Computed values

At the rev-vdW-DF2 level, an ordered monolayer of the sulfonic acid C4H10O3S (R-SO3H → RSO3* + ½ H2, R = butyl) on bare Ru(0001) substrate (surface density 3.17 molecules per nm², 1 in each cell) (remark: this kind of calculation missed its lab check; such changes were mostly too negative) shows a WF shift vs. uncoated substrate of -2.39 eV. According to DD-PBE0 on HSE06 geometries, a Ge–F defect pair (Ge_Si–F_O) in low quartz (SiO2) (charge 0, spin 1/2, about C1 symmetry, nucleus: Si with 4 O at 1.60 to 1.61 Å, 3.17 Å from the atom with the most spin) has a N↑ − N↓ in the atom's Voronoi cell of 0.005 electrons. According to LAK on r²SCAN geometries, a Zn atom (bonded to 4 O; 3.31 Å from the defect) at an O vacancy holding one H (charge +1; as H on metal; the missing O was bonded to 1 Ga and 2 Zn; nearest metals Ga at 1.9 Å, Zn at 2.1 Å, Zn at 2.2 Å, Zn at 3.0 Å and Ga at 3.0 Å) in InGaZnO4 in a low-density amorphous state at 5.24 g/cm³ (remark: such values missed their lab check; a learned potential made the glass; includes a lasting rearrangement of the glass) has a ⁶⁷Zn NQCC (C_Q) of 20.5 MHz. At the HISS level, O-site S (S_O) in corundum (Al2O3) (total magnetic moment 1 μB for q = +5 and 0 μB for q = +4) (remark: it has rearranged away from the named sites; an unsure charge correction; such values missed their lab check) shows a structural relaxation energy of the q = +5 state from the atomic positions of the q = +4 state of 1.65 eV, a mean number of phonons emitted (Huang–Rhys factor) on relaxing in charge state +5 from the charge +4 geometry of 33, an energy of the effective phonon mode at charge +5, 1D configuration coordinate for the +5/+4 transition of 43 meV, a structural relaxation energy of the q = +4 state from the atomic positions of the q = +5 state of 1.57 eV, a mean number of phonons emitted (Huang–Rhys factor) on relaxing in charge state +4 from the charge +5 geometry of 25 and an energy of the effective phonon mode at charge +4, 1D configuration coordinate for the +5/+4 transition of 56 meV. At the HSE06 on r²SCAN+rVV10 geometries level, wz-AlN with a cation-site Ga concentration of 33.3% (fully relaxed, one Al32Ga16N48 SQS, lowest unconstrained polarization switching pathway found for 48 f.u.) (remark: not checked against measurements) shows a polarization switching barrier of 97.6 meV per formula unit. At the HSE06-D3(BJ)//r²SCAN+rVV10 level, the reaction O-H* + Hf(NEtMe)4 → O-Hf(NEtMe)3* + HNEtMe (first ligand exchange) on hydroxylated wurtzite ZnO(0001), with 5.6 bridging OH per nm² (1.08 nm² cell) (remark: r2SCAN+rVV10 missed its lab check on barriers; other bonds change too; the polar slab has an unscreened field) shows an overall energy barrier including desorption (largest rise from any state to a later one) of 0.54 eV. At the transition-state theory on rev-vdW-DF2//r²SCAN+rVV10 level, the reaction Mo(CO)6 → Mo(CO)5* + CO* at a full inhibitor layer of CF3COOH (bound by CF3COOH → C2OF3* + O* + ½ H2; 3.9 per nm²) on bare Mo(110) (1.54 nm² cell, gas at 10 Pa) (remark: not checked against measurements; from a constrained structure, not a true saddle; the product can fall back, so it assumes a further step that takes 1 s; with estimated vibrations) shows a log10(net TOF / s⁻¹) at 150 °C, without competing reactions of -17.3, a log10(net TOF / s⁻¹) at 250 °C, without competing reactions of -17.0 and a log10(net TOF / s⁻¹) at 350 °C, without competing reactions of -16.7. At the transition-state theory on rev-vdW-DF2//r²SCAN+rVV10 level, MoCl5 adsorbed on a full inhibitor layer of acetylacetone (enol) (bound by Hacac + NH2* → C5H7O2* + NH3; 3.4 per nm²), less one molecule per cell, on non-crystalline Si3N4 with 4.3 surface NH2 and 4.3 surface NH per square nanometer (A = 1.16 nm², P = 10 Pa) (remark: not checked against measurements; one patch of a glass that a learned potential made; the slab has a lower form; with estimated vibrations) shows a log10 θ_eq of the intact molecule at 400 °C, neglecting reactions of -5.1.